DFT results

CaScAu<sub>2</sub>Si<sub>2</sub> (P-6m2) / r2SCAN / unscreened free-electron (Drude) plasma energy: 4.02 eV / minimum unscreened plasma energy over polarizations: 3.85 eV / lowest plasmon excitation energy: 12.90 eV / absorptance averaged over the solar spectrum in the opaque limit: 50 % / T<sub>lum</sub> (film thickness 10 nm): 31 % / spectral extent of optical hyperbolicity: 0.00 eV
MnFe (Imma) / r2SCAN / unscreened free-electron (Drude) plasma energy: 3.65 eV / minimum unscreened plasma energy over polarizations: 2.06 eV / lowest plasmon excitation energy: 15.63 eV / −ε′/ε″ (633 nm): 0.17 / absorptance averaged over the solar spectrum in the opaque limit: 41 % / T<sub>lum</sub> (film thickness 10 nm): 21 %
Sc<sub>2</sub>NbRu<sub>5</sub>Si<sub>2</sub> (P4/mbm) / r2SCAN / unscreened free-electron (Drude) plasma energy: 2.66 eV / minimum unscreened plasma energy over polarizations: 2.06 eV / lowest plasmon excitation energy: 20.61 eV / absorptance averaged over the solar spectrum in the opaque limit: 49 % / T<sub>lum</sub> (film thickness 10 nm): 15 % / spectral extent of optical hyperbolicity: 0.00 eV
Ca<sub>2</sub>Pd<sub>5</sub>SnGe<sub>2</sub> (P4/mbm) / r2SCAN / unscreened free-electron (Drude) plasma energy: 3.97 eV / minimum unscreened plasma energy over polarizations: 3.11 eV / lowest plasmon excitation energy: 11.38 eV / −ε′/ε″ (633 nm): 0.64 / absorptance averaged over the solar spectrum in the opaque limit: 37 % / T<sub>lum</sub> (film thickness 10 nm): 41 %
BaSrPd<sub>2</sub>Al<sub>4</sub> (Amm2) / r2SCAN / unscreened free-electron (Drude) plasma energy: 3.91 eV / minimum unscreened plasma energy over polarizations: 3.16 eV / lowest plasmon excitation energy: 11.60 eV / −ε′/ε″ (633 nm): 0.48 / absorptance averaged over the solar spectrum in the opaque limit: 42 % / T<sub>lum</sub> (film thickness 10 nm): 45 %
Ag<sub>2</sub>Au<sub>6</sub>Si (P-62m) / r2SCAN / unscreened free-electron (Drude) plasma energy: 5.25 eV / minimum unscreened plasma energy over polarizations: 4.78 eV / −ε′/ε″ (633 nm): 1.2 / absorptance averaged over the solar spectrum in the opaque limit: 27 % / T<sub>lum</sub> (film thickness 10 nm): 30 % / spectral extent of optical hyperbolicity: 0.00 eV
MoFe4Ni (F-43m) / r2SCAN / unscreened free-electron (Drude) plasma energy: 3.34 eV / lowest plasmon excitation energy: 10.32 eV / −ε′/ε″ (633 nm): 0.01 / absorptance averaged over the solar spectrum in the opaque limit: 37 % / T<sub>lum</sub> (film thickness 10 nm): 16 % / absorptive part ε<sub>2</sub> of the interband dielectric function averaged from 800 to 2500 nm: 59
Sr3Ni2As3 (Cmcm) / r2SCAN / unscreened free-electron (Drude) plasma energy: 1.78 eV / minimum unscreened plasma energy over polarizations: 0.69 eV / lowest plasmon excitation energy: 13.59 eV / absorptance averaged over the solar spectrum in the opaque limit: 59 % / T<sub>lum</sub> (film thickness 10 nm): 38 % / spectral extent of optical hyperbolicity: 0.26 eV
ScNi<sub>2</sub>Si<sub>2</sub> (I4/mmm) / r2SCAN / unscreened free-electron (Drude) plasma energy: 5.09 eV / minimum unscreened plasma energy over polarizations: 4.44 eV / lowest plasmon excitation energy: 18.27 eV / −ε′/ε″ (633 nm): 0.09 / absorptance averaged over the solar spectrum in the opaque limit: 42 % / T<sub>lum</sub> (film thickness 10 nm): 39 %
IrPdIn<sub>2</sub> (Fm-3m) / r2SCAN / unscreened free-electron (Drude) plasma energy: 6.83 eV / lowest plasmon excitation energy: 12.70 eV / −ε′/ε″ (633 nm): 0.32 / absorptance averaged over the solar spectrum in the opaque limit: 36 % / T<sub>lum</sub> (film thickness 10 nm): 43 % / absorptive part ε<sub>2</sub> of the interband dielectric function averaged from 800 to 2500 nm: 15
Y<sub>3</sub>Cu<sub>3</sub>Zn<sub>8</sub> (Immm) / r2SCAN / unscreened free-electron (Drude) plasma energy: 3.81 eV / minimum unscreened plasma energy over polarizations: 3.36 eV / lowest plasmon excitation energy: 13.34 eV / −ε′/ε″ (633 nm): 0.74 / absorptance averaged over the solar spectrum in the opaque limit: 33 % / T<sub>lum</sub> (film thickness 10 nm): 31 %
YHfAg<sub>6</sub> (Pmm2) / r2SCAN / unscreened free-electron (Drude) plasma energy: 3.93 eV / minimum unscreened plasma energy over polarizations: 3.47 eV / lowest plasmon excitation energy: 10.38 eV / −ε′/ε″ (633 nm): 0.11 / absorptance averaged over the solar spectrum in the opaque limit: 40 % / T<sub>lum</sub> (film thickness 10 nm): 32 %
CaIrSn3 (I4mm) / r2SCAN / unscreened free-electron (Drude) plasma energy: 3.77 eV / minimum unscreened plasma energy over polarizations: 3.35 eV / lowest plasmon excitation energy: 13.72 eV / −ε′/ε″ (633 nm): 0.01 / absorptance averaged over the solar spectrum in the opaque limit: 41 % / T<sub>lum</sub> (film thickness 10 nm): 23 %
TbAu₃Al₇ (#167) / r2SCAN / unscreened free-electron (Drude) plasma energy: 3.63 eV / minimum unscreened plasma energy over polarizations: 2.38 eV / lowest plasmon excitation energy: 15.59 eV / absorptance averaged over the solar spectrum in the opaque limit: 43 % / T<sub>lum</sub> (film thickness 10 nm): 14 % / spectral extent of optical hyperbolicity: 0.00 eV
NbAg<sub>2</sub>Zn<sub>3</sub> (P4/mmm) / r2SCAN / unscreened free-electron (Drude) plasma energy: 6.22 eV / minimum unscreened plasma energy over polarizations: 5.26 eV / lowest plasmon excitation energy: 12.33 eV / −ε′/ε″ (633 nm): 0.29 / absorptance averaged over the solar spectrum in the opaque limit: 35 % / T<sub>lum</sub> (film thickness 10 nm): 28 %
La<sub>2</sub>InBi<sub>4</sub> (P-4m2) / r²SCAN+rVV10 / unscreened free-electron (Drude) plasma energy: 4.11 eV / minimum unscreened plasma energy over polarizations: 1.28 eV / lowest plasmon excitation energy: 12.51 eV / absorptance averaged over the solar spectrum in the opaque limit: 46 % / T<sub>lum</sub> (film thickness 10 nm): 21 % / spectral extent of optical hyperbolicity: 0.56 eV
BaAu<sub>2</sub>SbAs (P2<sub>1</sub>/m) / r²SCAN+rVV10 / unscreened free-electron (Drude) plasma energy: 3.73 eV / minimum unscreened plasma energy over polarizations: 2.50 eV / lowest plasmon excitation energy: 11.70 eV / absorptance averaged over the solar spectrum in the opaque limit: 48 % / T<sub>lum</sub> (film thickness 10 nm): 35 % / spectral extent of optical hyperbolicity: 0.00 eV
Tm2Au2In (P4/mbm) / r2SCAN / unscreened free-electron (Drude) plasma energy: 4.24 eV / minimum unscreened plasma energy over polarizations: 3.18 eV / lowest plasmon excitation energy: 11.86 eV / −ε′/ε″ (633 nm): 0.59 / absorptance averaged over the solar spectrum in the opaque limit: 36 % / T<sub>lum</sub> (film thickness 10 nm): 36 %
La<sub>2</sub>Ni<sub>3</sub>RuSi<sub>4</sub> (P-4m2) / r2SCAN / unscreened free-electron (Drude) plasma energy: 3.57 eV / minimum unscreened plasma energy over polarizations: 1.61 eV / lowest plasmon excitation energy: 15.78 eV / absorptance averaged over the solar spectrum in the opaque limit: 45 % / T<sub>lum</sub> (film thickness 10 nm): 26 % / spectral extent of optical hyperbolicity: 0.00 eV
BaSn<sub>2</sub> (I4<sub>1</sub>/amd) / r2SCAN / unscreened free-electron (Drude) plasma energy: 2.93 eV / minimum unscreened plasma energy over polarizations: 2.44 eV / lowest plasmon excitation energy: 10.65 eV / absorptance averaged over the solar spectrum in the opaque limit: 49 % / T<sub>lum</sub> (film thickness 10 nm): 38 % / spectral extent of optical hyperbolicity: 0.00 eV
Ni<sub>8</sub>Pt (I4/mmm) / r2SCAN / unscreened free-electron (Drude) plasma energy: 6.77 eV / minimum unscreened plasma energy over polarizations: 6.67 eV / −ε′/ε″ (633 nm): 0.69 / absorptance averaged over the solar spectrum in the opaque limit: 26 % / T<sub>lum</sub> (film thickness 10 nm): 19 % / spectral extent of optical hyperbolicity: 0.00 eV
Ta<sub>2</sub>FeNi<sub>9</sub> (P4/mmm) / r2SCAN / unscreened free-electron (Drude) plasma energy: 2.51 eV / minimum unscreened plasma energy over polarizations: 2.01 eV / lowest plasmon excitation energy: 16.38 eV / absorptance averaged over the solar spectrum in the opaque limit: 38 % / T<sub>lum</sub> (film thickness 10 nm): 11 % / spectral extent of optical hyperbolicity: 0.00 eV
La<sub>3</sub>PdAg<sub>2</sub> (Cmmm) / r2SCAN / unscreened free-electron (Drude) plasma energy: 4.23 eV / minimum unscreened plasma energy over polarizations: 3.74 eV / lowest plasmon excitation energy: 10.62 eV / absorptance averaged over the solar spectrum in the opaque limit: 42 % / T<sub>lum</sub> (film thickness 10 nm): 30 % / spectral extent of optical hyperbolicity: 0.00 eV
MgPd<sub>6</sub>Ga (Cmmm) / r2SCAN / unscreened free-electron (Drude) plasma energy: 4.55 eV / minimum unscreened plasma energy over polarizations: 3.82 eV / −ε′/ε″ (633 nm): 0.36 / absorptance averaged over the solar spectrum in the opaque limit: 35 % / T<sub>lum</sub> (film thickness 10 nm): 24 % / spectral extent of optical hyperbolicity: 0.00 eV
La5RhTe4 (I4/mmm) / r²SCAN+rVV10 / unscreened free-electron (Drude) plasma energy: 2.81 eV / minimum unscreened plasma energy over polarizations: 1.22 eV / lowest plasmon excitation energy: 11.42 eV / absorptance averaged over the solar spectrum in the opaque limit: 63 % / T<sub>lum</sub> (film thickness 10 nm): 64 % / spectral extent of optical hyperbolicity: 0.00 eV
AgGaAl<sub>4</sub> (P2<sub>1</sub>/m) / r2SCAN / unscreened free-electron (Drude) plasma energy: 8.28 eV / minimum unscreened plasma energy over polarizations: 7.71 eV / lowest plasmon excitation energy: 14.98 eV / −ε′/ε″ (633 nm): 1.5 / absorptance averaged over the solar spectrum in the opaque limit: 14 % / T<sub>lum</sub> (film thickness 10 nm): 10 %
Sc<sub>2</sub>ZrN (Immm) / r2SCAN / unscreened free-electron (Drude) plasma energy: 3.41 eV / minimum unscreened plasma energy over polarizations: 2.73 eV / lowest plasmon excitation energy: 13.28 eV / −ε′/ε″ (633 nm): 0.02 / absorptance averaged over the solar spectrum in the opaque limit: 47 % / T<sub>lum</sub> (film thickness 10 nm): 32 %
Fe<sub>5</sub>Si (P-3m1) / r2SCAN / unscreened free-electron (Drude) plasma energy: 5.26 eV / minimum unscreened plasma energy over polarizations: 4.31 eV / lowest plasmon excitation energy: 18.38 eV / −ε′/ε″ (633 nm): 0.38 / absorptance averaged over the solar spectrum in the opaque limit: 39 % / T<sub>lum</sub> (film thickness 10 nm): 29 %
Ca<sub>2</sub>Al<sub>3</sub>Si<sub>4</sub> (Cmc2<sub>1</sub>) / r2SCAN / unscreened free-electron (Drude) plasma energy: 3.85 eV / minimum unscreened plasma energy over polarizations: 2.52 eV / lowest plasmon excitation energy: 15.11 eV / −ε′/ε″ (633 nm): 0.17 / absorptance averaged over the solar spectrum in the opaque limit: 34 % / T<sub>lum</sub> (film thickness 10 nm): 13 %
AcPt<sub>2</sub>Si<sub>2</sub> (P4/nmm) / r2SCAN / unscreened free-electron (Drude) plasma energy: 4.58 eV / minimum unscreened plasma energy over polarizations: 2.16 eV / lowest plasmon excitation energy: 14.84 eV / −ε′/ε″ (633 nm): 0.21 / absorptance averaged over the solar spectrum in the opaque limit: 43 % / T<sub>lum</sub> (film thickness 10 nm): 40 %
Sm<sub>2</sub>CoGa<sub>8</sub> (P4/mmm) / r2SCAN / unscreened free-electron (Drude) plasma energy: 5.03 eV / minimum unscreened plasma energy over polarizations: 3.19 eV / lowest plasmon excitation energy: 14.58 eV / −ε′/ε″ (633 nm): 0.18 / absorptance averaged over the solar spectrum in the opaque limit: 36 % / T<sub>lum</sub> (film thickness 10 nm): 16 %
Pd<sub>6</sub>Al (R-3m) / r2SCAN / unscreened free-electron (Drude) plasma energy: 4.28 eV / minimum unscreened plasma energy over polarizations: 4.11 eV / −ε′/ε″ (633 nm): 0.53 / absorptance averaged over the solar spectrum in the opaque limit: 32 % / T<sub>lum</sub> (film thickness 10 nm): 27 % / spectral extent of optical hyperbolicity: 0.00 eV